Si(111) with a full layer of H, one on each top Si atom, etch step (*Si)SiF3 + H2O2(g) → *Si(OH) + SiF3(OH)(g) (H2O2 breaking the last Si-Si back bond; once the site has reacted with 2 HF), in-plane supercell area: 1.15 nm2 by r2SCAN+rVV10 (remark: this method missed its lab check on barriers; a lower path may exist) -> activation barrier (from the adsorbed state) 0.71 eV, transition-state energy (relative to the separated reactants) 0.41 eV, reverse barrier (from the adsorbed products) 6.07 eV, overall barrier (largest rise from any state to a later one, desorption included) 0.71 eV
α-cristobalite SiO2(101) with single silanols (one OH per surface Si) at 4.9 per nm², reaction Hf-O-H* + Sn(NMe2)4 → Hf-O-Sn(NMe2)3* + HNMe2 (next cycle's ligand exchange; following O-H* + HfCl4 → O-HfCl3* + HCl and then O-HfCl3* + H2O → O-HfCl2(OH)* + HCl and then O-HfCl2(OH)* + H2O → O-HfCl(OH)2* + HCl and then O-HfCl(OH)2* + H2O → O-Hf(OH)3* + HCl; the grafted Hf is bonded to one O and one OH of the surface), 1.63 nm² simulation cell by ωB97M-V//r2SCAN+rVV10 (remark: r2SCAN+rVV10 missed its lab check on barriers) -> activation barrier (from the adsorbed state) 0.15 eV, transition-state energy (relative to the separated reactants) -1.42 eV, reverse barrier (from the adsorbed products) 0.92 eV, overall barrier (largest rise from any state to a later one, desorption included) 1.25 eV